First-principles data

Formula	Space group	System	Method	Remark	Result
methyl-functionalized amorphous SiO2 (model of SiOCH) with 2.8 Si-CH3/nm² and 1.4 OH/nm²	-	reaction O-H* + MoOCl4 → O-MoCl4(OH)*, A = 1.45 nm², P = 10 Pa	transition-state theory on ωB97M-V//r²SCAN+rVV10	r2SCAN+rVV10 missed its lab check on sticking probabilities; one patch of a glass that a learned potential made; the slab may have a lower form; with estimated vibrations	common logarithm of the forward reaction rate coefficient (per second, from the adsorbed state) at 250 °C -3.5
amorphous Al2O3 with 7.2×10¹⁴ OH/cm²	-	reaction O-H* + AlMe2(OiPr) → O-AlMe2* + iPrOH (AlMe2(OiPr) = isopropoxodimethylaluminium) at a full inhibitor layer of acetic acid (bound by AcOH + OH* → C2H3O2* + H2O; 5.4 per nm²), less one molecule per cell,, 1.11 nm² supercell	ωB97M-V//r²SCAN+rVV10	not checked against measurements; one patch of a glass that a learned potential made; the reference layer relaxed to a lower form; the slab has a lower form	transition-state energy referenced to the reactants at infinite separation -0.03 eV; activation energy E_a referenced to the adsorbed state 1.69 eV; change in transition-state energy on inhibition, inhibited minus uninhibited, most favourable site on each surface 2.29 eV; reaction energy from the separated reactants to the adsorbed products -0.94 eV; ΔE_r for non-interacting reactants going to non-interacting products -0.63 eV
wurtzite GaN alloyed with Ca and Hf at 25% and 25% of the cation sites, respectively	-	0 GPa, one Ga24Ca12Hf12N48 quasirandom supercell, spatially uniform +P to −P switching through P6_3/mmc	LDA	the same calculation in r2SCAN+rVV10 missed its lab check; real films switch at far lower fields	intrinsic E_c from the steepest slope of the path (forward) 10.1 MV/cm; E_c,int from the path's maximum slope, backward direction 11.5 MV/cm
germanium-I	-	Si–C complex (Si_Ge–C_Ge), at the measured lattice, charge 0, atom: Si with 1 C at 1.98 Å and 3 Ge at 2.46 Å, part of the defect	r²SCAN ΔSCF	such values missed their lab check; one k-point can split like atoms by about 0.3 eV; the frozen core may make Si's shifts 10 to 20% too large	Si 2p core-level binding energy shift relative to substitutional Si on the Ge site in charge state 0 0.51 eV; initial-state Si 2p binding-energy shift with respect to the Si_Ge defect with charge 0 0.47 eV; final-state component of the Si 2p CLS (vs. Si_Ge with q = 0) 0.04 eV
bare copper(111)	-	(cyclopentadienyl)tris(dimethylamido)hafnium adsorbed, 0.88 nm² supercell	rev-vdW-DF2//r²SCAN+rVV10	this method missed its lab check on desorption; crowded by its periodic images	molecular adsorption energy (negative if bound) -0.80 eV
Fe	Im-3m	N trapped at a vacancy, ferromagnetic	r²SCAN on rescaled RPBE geometries	not checked against measurements; this functional tends to overestimate metals' moments	log₁₀ c_v for 50% N trapping at 100 °C (c_v in vacancies per host atom) -5.4; log₁₀ c_v for 50% N trapping at 400 °C (c_v in vacancies per host atom) -3.1; log₁₀ c_v for 50% N trapping at 800 °C (c_v in vacancies per host atom) -2.0
aqueous-phase Si–N bond rupture by H3PO4 at a corner Si(OH)-NH linkage (silicon nitride modelled as a Si4(NH)6 cage with H on its other corners)	-	associative attack at 1 molar etchant, with 3 more water molecules included explicitly	r²SCAN-D4/SMD//B3LYP-D4	this method missed its lab check; ωB97M-V's Si-N barriers are far below those from measured etch rates	free energy of activation ΔG_act (25 °C, max. rise from reactants or any prior minimum) 16.1 kJ/mol; per-bond log10 TST rate (rate in s⁻¹) for 1 M etchant at T = 25 °C 10.0
reaction CH3C(O)OOH + Si(GeH3)2(SiH3)(SiH2OH) → CH3COOH + Si(GeH3)2(SiH3)(OSiH2OH) in aqueous solution	-	1 M in pure H2O, no dissociation, no explicit solvent waters	LC-ωPBE-D3(BJ)/SMD//B3LYP-D4	checked against only a few measurements	G(products) − G(reactants) at 25 °C -494.2 kJ/mol
bare Mo(110)	-	band of the S-C stretch of CH2 bonded to C and S (mixed with the skeletal bend at Mo bonded to 10 Mo and S; one mode per cell) at the reacting site after the step EtSH → SEt* + H* (EtSH dissociates at a bond to H), 1.1 nm² cell	PBEsol	not checked against measurements; the product may have lower forms	out-of-plane IR intensity per cell 1.3 km/mol
gaseous GeCl(NMe2)2	-	name: chlorobis(dimethylamido)germanium	binary-encounter-Bethe (BEB) theory on Hartree-Fock orbitals with an ωB97M-V threshold	not checked against measurements; its ionization threshold is unsure	total ionisation cross section σ_ion for 50 eV electrons 20.2 Å²; total ionisation cross section σ_ion for 70 eV electrons 21.4 Å²; total ionisation cross section σ_ion for 100 eV electrons 20.8 Å²; total ionisation cross section σ_ion for 200 eV electrons 16.4 Å²; total ionisation cross section σ_ion for 500 eV electrons 9.54 Å²; total ionisation cross section σ_ion for 1000 eV electrons 5.76 Å²
ScAl7N8	Cm	interstitial Ti, an ordered alloy	DD-RSH-CAM	a lower state may be missing; this method missed its lab check on levels	zero-phonon energy for electron capture at a centre of charge +3 3.20 eV; d_FC (electron capture, initial charge state +3) 0.87 eV; average phonon energy for electron capture in charge state +3 85 meV; lower limit of the Huang-Rhys parameter for electron capture at q = +3 10.3; configuration-coordinate crossing-point barrier for electron capture by the +3 charge state 1.55 eV; emission peak energy for radiative electron capture in charge state +3 2.32 eV
adsorbed MoF6 on the Si0.5Ge0.5(100)-2×1 surface with singly H-terminated dimers (one H per dimer atom)	-	coverage 0.82 per nm², reacted: split into MoF4 (on Si) and 2 × F (on Si), 2 Mo-F bonds opened	RPBE-D3//r²SCAN+rVV10	not checked against measurements; one random arrangement of the alloy; other products may be lower	reactive adsorption energy relative to the gas-phase molecule (negative = exothermic) -1.16 eV
gadolinium- and fluorine-doped tetragonal ZrO2 (space group P42/nmc) with Gd on 12.5% of the cation sites and F on 6.25% of the anion sites	-	fully relaxed Zr28Gd4O60F4 supercell, one special quasi-random structure	LDA	not checked against measurements	orientationally averaged ε_∞ 5.30
a-InGaZnO4 obtained at a quenching rate of 3 K ps⁻¹	-	O atom (bonded to 2 In and 1 Ga at 1.84 to 2.18 Å), defect-free quenched configuration #7	LAK on r²SCAN geometries	such values missed their lab check; a learned potential made the glass	¹⁷O quadrupole coupling C_Q (eQV_zz/h) 3.81 MHz
lanthanum platinum borocarbide	I4/mmm, tetragonal	after r2SCAN structural relaxation	HSE06 + Boltzmann transport with a constant relaxation time	the same calculation in r2SCAN missed its lab check on Hall coefficients for a constant mean free path	ordinary R_H at 295 K (H ∥ a, low-field limit, negative if electron-like) -1.05 ×10⁻¹⁰ m³/C; low-field ordinary Hall coefficient R_H at 295 K for B ∥ c -2.22 ×10⁻¹⁰ m³/C; 295 K ordinary Hall coeff. (low field, avg. over directions, − for electrons, + for holes) -1.44 ×10⁻¹⁰ m³/C
gas-phase dissociation SiH2(OtBu) → SiH(OtBu) + H	-	-	ωB97M-V//ωB97X-D3(BJ)	not checked against measurements	ΔE_diss(0 K) 2.19 eV
diamond cubic Si	Fd-3m	Ag on Si's site, in its lowest form at each charge	r²SCAN	the spin is unsure	V_rel (q = 0) 4.9 Å3; slope of the defect formation energy versus biaxial strain in the (001) plane (tensile positive) for charge state 0 -38 meV/%; strain coefficient of the formation energy for uniaxial stress along [110], tension positive, charge state q = 0 -18 meV/%
Si vacancy near the interface of SiO2 on the polar faces of 4H-SiC (model 4)	-	in 4H-SiC, 3.8 Å from C-face SiO2/4H-SiC(000-1) interface 2, site coordinated by 4 C	HSE06	one site in one model; the defect moves or rebonds away from this site	net spin polarization N↑ − N↓ in charge state +2 0.00 μB; closest C–C distance across the vacancy at charge +2 1.51 Å
non-crystalline Ga2O3	-	O atom (bonded to 3 Ga; 2.15 Å from the defect) at an O vacancy (charge 0; the missing O was bonded to 3 Ga; nearest metals Ga at 1.3 Å, Ga at 1.7 Å, Ga at 2.4 Å, Ga at 3.3 Å and Ga at 3.7 Å)	LAK on r²SCAN geometries	such values missed their lab check; a learned potential made the glass	¹⁷O quadrupole coupling C_Q (eQV_zz/h) 5.82 MHz
OH adsorbed on bare θ-TaN(0001), ending in Ta	-	molecular adsorbate, areal density 1.12 nm⁻²	vdW-DF2	the surface is metastable, as it has a lower form; at best metastable, as a reacted form is lower in r2SCAN+rVV10	shortest O-Ta bond length between adsorbate and surface 2.23 Å
gas-phase dissociative electron attachment e⁻ + AlMeI → AlI + CH3⁻	-	-	CCSD(T)//ωB97X-D3(BJ)	not checked against measurements	reaction threshold energy from thermochemistry at 0 K 1.43 eV
Σ37 (610)[001] symmetric tilt grain boundary in bcc W	-	-	PBEsol + Landauer transport	the same calculation in r2SCAN missed its lab check	area-specific resistance 0.671 fΩ m²; mean electron reflection probability 39.2 %; Landauer G/A 0.5845 ×10¹⁵ S/m²
a free-standing (111) film of 5 cation layers cut from polar orthorhombic (Pca21) HfO2	-	polar axis c, in-plane lattice relaxed, with areas as cut, with 1 × (OH⁻ added on the positive face and H⁺ added on the negative face) per 45 Å² cell	one-shot HSE06 on r²SCAN+rVV10 orbitals and geometries	not checked against measurements; sensitive to the arrangement of H	ionization energy shift with respect to the bare film (referenced to the bulk band edge, average of both faces) -0.77 eV
anatase (titanium dioxide)	-	Cu substituting for Ti (Cu_Ti), charge -1, spin 1, about D2d symmetry, nucleus: Ti with 6 O at 1.87 to 1.98 Å, 3.74 Å from the atom with the most spin, mean of 4 alike	PBEsol on HSE06 geometries	not checked against measurements	nuclear quadrupole coupling constant C_Q of ⁴⁷Ti -9.25 MHz
4H-SiC	P63mc	interstitial O, 4H polytype, charge -2, no free-carrier scattering, 1e20 defects/cm³	PBEsol (partly with r²SCAN force constants) + T-matrix and Boltzmann transport	the same calculation in r2SCAN missed its lab check on dopants that give free carriers; the defect's scattering is probably a little low	κ_L (⊥ c, 300 K) 266 W m-1 K-1; κ_ph(300 K) along c 234 W m-1 K-1
P replacing Ni at the Σ9 (221) symmetric tilt boundary about [1-10] in CsCl-type NiAl	-	solute concentration at the boundary of 1 atom/0.74 nm²	r²SCAN	not checked against measurements; the cut leaves faces that lie above the crystal's plain ones	Rice-Wang embrittlement energy per solute atom, signed negative for embrittlers and positive for cohesion enhancers, solute at its lowest-energy site on either fracture surface -2.18 eV; change in the Griffith work of interfacial separation due to the solute (most stable site on either fracture surface) -0.47 J/m2; segregation energy at the free surface for the solute in its preferred site on either fracture surface, zero at a substitutional site in bulk NiAl (negative = segregates) -3.95 eV
wurtzite AlN with Sc on 25% of the cation sites	-	(0001) film at +1% biaxial strain, one quasi-random Al36Sc12N48 cell	HSE06 on r²SCAN+rVV10 geometries	this method missed its lab check	theoretical bandgap (counting any defect levels) 4.59 eV
single Si_Al defect 1.1 Å beneath the Al-terminated Al3Ti(110) surface	-	-	rev-vdW-DF2	-	vertical position of Si above the clean surface's outermost atoms -1.09 Å; Si off-centering distance 0.02 Å; shortest Si–Ti distance 2.63 Å; shortest Si–Al distance 2.77 Å; q_Bader(Si) -1.28 e; largest atomic displacement in the host lattice 0.09 Å
SiO2 on Si3N4	-	Si atom (bonded to 3 O at 1.62 to 1.64 Å and 1 Si at 2.35 Å; 1.3 Å from the defect's centre; 4.7 Å into the amorphous SiO2 from the interface) at an O vacancy (charge 0; 4.0 Å into the amorphous SiO2 from the interface) in a stack	PBEsol ΔSCF on HSE06 geometries	atoms' shifts narrowly missed their lab check; one small model of the interface; the frozen core made Si's shifts 12% too large in test molecules; includes this model's interface dipole	Si 2p XPS peak shift toward higher binding energy from the average position inside the amorphous Si3N4 before the defect is introduced 0.84 eV; initial-state Si 2p CLS vs. the mean line of the defect-free a-Si3N4 interior 0.23 eV; Si 2p binding energy shift arising from final-state effects, relative to the average line inside the amorphous Si3N4 in the absence of the defect 0.61 eV
wurtzite zinc oxide	P6_3mc, hexagonal	Br substituting for O (Br_O)	r²SCAN with HSE06 band edges	a further charge may be stable; this method missed its lab check	most positive stable charge 1 e; minimum stable charge state 0.00 e
gaseous Cu(nacnac)(CO)	-	name: carbonyl(N,N'-dimethyl-2,4-pentanediiminato)copper	ωB97X-D3(BJ)	-	Hirshfeld charge q(Cu) 0.39 e; Hirshfeld charge on the N,N'-dimethyl-2,4-pentanediiminato ligand -0.33 e; net Hirshfeld charge on coordinated CO -0.06 e
amorphous multicomponent oxide with In, Ga and Zn cations in a mole ratio of 4:2:3	-	11 O atoms (those within 4 Å of the defect) at an O vacancy (charge +2; the missing O was bonded to 2 In, 1 Ga and 1 Zn; nearest metals In at 2.0 Å, Zn at 2.3 Å, Ga at 2.3 Å, In at 2.7 Å and In at 3.4 Å)	r²SCAN	not checked against measurements; a learned potential made the glass; the structure isn't a minimum in HSE06; without the cell's charged background, about 0.2 eV higher per unit of positive charge	mean O 1s binding energy shift in the initial-state approximation, relative to the same atoms without the defect 0.21 eV